Simulation summary

formula & space group & system & functional & WF [eV] \\
\hline
CaAuAs & - & (11$\bar{2}$0) surface slab, thickness: approx. 11 Å, indexing: ordered cell, substitution: Sb for outermost As & rev-vdW-DF2 & 4.05 \\
(101)-oriented Nb$_2$Cu surface & I4/mcm, no. 140 & 13.3 Å thin film & optB86b-vdW & 4.32 \\